Computed values

a-InGaZnO (In:Ga:Zn = 5:1:6), In atom (bonded to 5 O; 3.93 Å from the defect) at interstitial H (charge -1; as H on metal; nearest metals Zn at 1.7 Å, In at 1.9 Å, Zn at 2.2 Å, Zn at 3.3 Å and Zn at 3.3 Å) by r²SCAN (remark: such values missed their lab check, which had only other elements; a learned potential made the glass; usually not the lowest form at this charge) → quadrupole coupling C_Q of ¹¹⁵In 200 MHz, field-gradient asymmetry η 0.46